Simulation summary

amorphous In-Ga-Zn oxide (In:Ga:Zn = 3:2:1), O atom (bonded to 2 In, 1 Ga and 1 Zn; 2.52 Å from the defect) at an O vacancy (charge 0; the missing O was bonded to 1 In, 2 Ga and 1 Zn; nearest metals Ga at 1.8 Å, In at 1.8 Å, Zn at 2.5 Å, Ga at 2.5 Å and Ga at 3.5 Å) by r2SCAN (remark: not checked against measurements; a learned potential made the glass; with the core hole its sign may differ) → initial-state O 1s binding energy relative to the average for oxygen in the defect-free film 0.47 eV, initial-state contribution to the O 1s binding energy shift, referenced to the same atom with no defect present 0.31 eV
a-InZnO (In:Zn = 1:3), O atom (bonded to 1 In and 3 Zn; 3.43 Å from the defect) at an O vacancy holding one H (charge +1; as H on metal; the missing O was bonded to 1 In and 3 Zn; nearest metals Zn at 1.8 Å, Zn at 2.0 Å, In at 2.4 Å, Zn at 2.5 Å and Zn at 3.0 Å) by r2SCAN (remark: not checked against measurements; a learned potential made the glass; without the cell's charged background, about 0.2 eV higher per unit of positive charge; with the core hole its sign may differ) → initial-state O 1s binding energy relative to the average for oxygen in the defect-free film 0.12 eV, initial-state contribution to the O 1s binding energy shift, referenced to the same atom with no defect present 0.06 eV
a-InZnO (In:Zn = 1:5), O atom (bonded to 4 Zn; 3.53 Å from the defect) at an O vacancy (charge +2; the missing O was bonded to 4 Zn; nearest metals Zn at 1.9 Å, Zn at 2.0 Å, Zn at 2.1 Å, Zn at 2.9 Å and Zn at 3.3 Å) by r2SCAN (remark: not checked against measurements; a learned potential made the glass; without the cell's charged background, about 0.2 eV higher per unit of positive charge; with the core hole its sign may differ) → initial-state O 1s binding energy relative to the average for oxygen in the defect-free film -0.18 eV, initial-state contribution to the O 1s binding energy shift, referenced to the same atom with no defect present -0.24 eV
amorphous phase of In-Ga-Zn-O with 1:3:2 cation stoichiometry, O atom (bonded to 2 In and 2 Zn; 2.87 Å from the defect) at an O vacancy (charge +2; the missing O was bonded to 1 In and 2 Ga; nearest metals In at 2.2 Å, Ga at 2.4 Å, Ga at 2.8 Å, Ga at 2.9 Å and Zn at 3.0 Å) by r2SCAN (remark: not checked against measurements; a learned potential made the glass; without the cell's charged background, about 0.2 eV higher per unit of positive charge; with the core hole its sign may differ) → initial-state O 1s binding energy relative to the average for oxygen in the defect-free film -0.30 eV, initial-state contribution to the O 1s binding energy shift, referenced to the same atom with no defect present 0.23 eV
glassy Ga₂O₃, O atom (bonded to 3 Ga; 3.89 Å from the defect) at interstitial H (charge +1; as a hydroxyl; nearest metals Ga at 2.4 Å, Ga at 2.5 Å, Ga at 2.5 Å, Ga at 2.6 Å and Ga at 3.0 Å) by r2SCAN (remark: not checked against measurements; a learned potential made the glass; without the cell's charged background, about 0.2 eV higher per unit of positive charge; with the core hole its sign may differ) → initial-state O 1s binding energy relative to the average for oxygen in the defect-free film 0.20 eV, initial-state contribution to the O 1s binding energy shift, referenced to the same atom with no defect present 0.08 eV
amorphous In-Ga-Zn oxide (In:Ga:Zn = 1:2:1), O atom (bonded to 1 In and 2 Ga; 2.91 Å from the defect) at an O vacancy (charge 0; the missing O was bonded to 1 In and 3 Ga; nearest metals Ga at 1.4 Å, In at 2.0 Å, Ga at 2.3 Å, Ga at 2.6 Å and Ga at 3.5 Å) by r2SCAN (remark: not checked against measurements; a learned potential made the glass; with the core hole its sign may differ) → initial-state O 1s binding energy relative to the average for oxygen in the defect-free film 0.21 eV, initial-state contribution to the O 1s binding energy shift, referenced to the same atom with no defect present 0.10 eV
a-GaZnO (Ga:Zn = 2:1), O atom (bonded to 2 Ga and 1 Zn; 3.07 Å from the defect) (the higher in shift of 2 such) at an O vacancy (charge +2; the missing O was bonded to 2 Ga and 1 Zn; nearest metals Ga at 2.3 Å, Zn at 2.3 Å, Ga at 2.4 Å, Ga at 3.1 Å and Ga at 3.4 Å) by r2SCAN (remark: not checked against measurements; a learned potential made the glass; without the cell's charged background, about 0.2 eV higher per unit of positive charge; with the core hole its sign may differ) → initial-state O 1s binding energy relative to the average for oxygen in the defect-free film 0.58 eV, initial-state contribution to the O 1s binding energy shift, referenced to the same atom with no defect present 0.33 eV
glassy InGaZnO₄, O atom (bonded to 2 In and 2 Ga; to 1 In and 2 Ga without the defect; 3.31 Å from the defect) at interstitial H (charge +1; as a hydroxyl; nearest metals Ga at 2.6 Å, In at 2.7 Å, In at 2.7 Å, Ga at 3.0 Å and Zn at 3.4 Å) by r2SCAN (remark: not checked against measurements; a learned potential made the glass; includes a lasting rearrangement of the glass; without the cell's charged background, about 0.2 eV higher per unit of positive charge; with the core hole its sign may differ) → initial-state O 1s binding energy relative to the average for oxygen in the defect-free film 0.29 eV, initial-state contribution to the O 1s binding energy shift, referenced to the same atom with no defect present -0.15 eV
amorphous In-Ga oxide (In:Ga = 1:2), O atom (bonded to 2 In and 2 Ga; 3.26 Å from the defect) at an O vacancy (charge 0; the missing O was bonded to 1 In and 2 Ga; nearest metals Ga at 1.5 Å, In at 1.9 Å, Ga at 2.4 Å, In at 3.2 Å and Ga at 3.6 Å) by r2SCAN (remark: not checked against measurements; a learned potential made the glass; with the core hole its sign may differ) → initial-state O 1s binding energy relative to the average for oxygen in the defect-free film 0.60 eV, initial-state contribution to the O 1s binding energy shift, referenced to the same atom with no defect present 0.05 eV
a-GaZnO (Ga:Zn = 5:1), O atom (bonded to 2 Ga and 1 Zn; 2.76 Å from the defect) at an O vacancy with one H 2.8 Å away (charge -1; as H on metal; the missing O was bonded to 3 Ga; the metals nearest to the vacant site are Ga at 1.5 Å, Ga at 1.6 Å, Ga at 2.3 Å, Ga at 2.9 Å and Ga at 3.1 Å) by r2SCAN (remark: not checked against measurements; a learned potential made the glass; metals trap two of the electrons; without the cell's charged background, about 0.2 eV higher per unit of positive charge; with the core hole its sign may differ) → initial-state O 1s binding energy relative to the average for oxygen in the defect-free film 0.00 eV, initial-state contribution to the O 1s binding energy shift, referenced to the same atom with no defect present -0.15 eV
a-InZnO (In:Zn = 1:1), O atom (bonded to 3 In and 1 Zn; 2.43 Å from the defect) at an O vacancy with one H 4.6 Å away (charge -1; as H on metal; the missing O was bonded to 3 In and 1 Zn; the metals nearest to the vacant site are In at 1.7 Å, In at 2.3 Å, In at 2.5 Å, In at 2.5 Å and Zn at 3.5 Å) by r2SCAN (remark: not checked against measurements; a learned potential made the glass; it may ionize in a larger cell; metals trap two of the electrons, and in HSE06 such forms are almost never as stable as charge +1; without the cell's charged background, about 0.2 eV higher per unit of positive charge; with the core hole its sign may differ) → initial-state O 1s binding energy relative to the average for oxygen in the defect-free film 0.36 eV, initial-state contribution to the O 1s binding energy shift, referenced to the same atom with no defect present -0.13 eV
a-InGaO (In:Ga = 1:5), O atom (bonded to 2 In and 1 Ga; 3.30 Å from the defect) at an O vacancy holding two H (charge 0; as two H on metals; the missing O was bonded to 3 Ga; nearest metals Ga at 1.9 Å, Ga at 2.0 Å, Ga at 2.1 Å, Ga at 3.7 Å and Ga at 3.9 Å) by r2SCAN (remark: not checked against measurements; a learned potential made the glass; with the core hole its sign may differ) → initial-state O 1s binding energy relative to the average for oxygen in the defect-free film 0.19 eV, initial-state contribution to the O 1s binding energy shift, referenced to the same atom with no defect present 0.10 eV
amorphous phase of In-Ga-Zn-O with 1:1:4 cation stoichiometry, O atom (bonded to 1 In, 1 Ga and 2 Zn; 2.80 Å from the defect) at an O vacancy holding one H (charge -1; as H on metal; the missing O was bonded to 1 Ga and 2 Zn; nearest metals Ga at 1.6 Å, Zn at 1.7 Å, Zn at 2.3 Å, Zn at 3.1 Å and Zn at 3.2 Å) by r2SCAN (remark: not checked against measurements; a learned potential made the glass; metals trap two of the electrons, and in HSE06 such forms are almost never as stable as charge +1; without the cell's charged background, about 0.2 eV higher per unit of positive charge; with the core hole its sign may differ) → initial-state O 1s binding energy relative to the average for oxygen in the defect-free film 0.12 eV, initial-state contribution to the O 1s binding energy shift, referenced to the same atom with no defect present -0.18 eV
a-InZnO (In:Zn = 1:2), O atom (bonded to 1 In and 2 Zn; 3.73 Å from the defect) at an O vacancy holding two H (charge +2; as one H on metal and a hydroxyl; the missing O was bonded to 2 In and 2 Zn; nearest metals In at 2.1 Å, Zn at 2.1 Å, Zn at 2.4 Å, In at 2.8 Å and Zn at 3.0 Å) by r2SCAN (remark: not checked against measurements; a learned potential made the glass; without the cell's charged background, about 0.2 eV higher per unit of positive charge; with the core hole its sign may differ) → initial-state O 1s binding energy relative to the average for oxygen in the defect-free film -0.19 eV, initial-state contribution to the O 1s binding energy shift, referenced to the same atom with no defect present 0.09 eV
a-InZnO (In:Zn = 5:1), O atom (bonded to 2 In and 2 Zn; 2.70 Å from the defect) at interstitial H (charge -1; as H on metal; nearest metals In at 1.9 Å, In at 2.0 Å, In at 2.8 Å, Zn at 3.0 Å and In at 3.2 Å) by r2SCAN (remark: not checked against measurements; a learned potential made the glass; usually not the lowest form at this charge; includes a lasting rearrangement of the glass; without the cell's charged background, about 0.2 eV higher per unit of positive charge; with the core hole its sign may differ) → initial-state O 1s binding energy relative to the average for oxygen in the defect-free film -0.23 eV, initial-state contribution to the O 1s binding energy shift, referenced to the same atom with no defect present -0.04 eV
a-InGaO (In:Ga = 3:1), O atom (bonded to 2 In and 2 Ga; 3.18 Å from the defect) at interstitial H (charge -1; as a hydroxyl; nearest metals Ga at 2.4 Å, In at 2.4 Å, In at 2.5 Å, In at 2.7 Å and In at 3.5 Å) by r2SCAN (remark: not checked against measurements; a learned potential made the glass; metals trap two of the electrons, and in HSE06 such forms are almost never as stable as charge +1; includes a lasting rearrangement of the glass; without the cell's charged background, about 0.2 eV higher per unit of positive charge; with the core hole its sign may differ) → initial-state O 1s binding energy relative to the average for oxygen in the defect-free film 0.35 eV, initial-state contribution to the O 1s binding energy shift, referenced to the same atom with no defect present -0.01 eV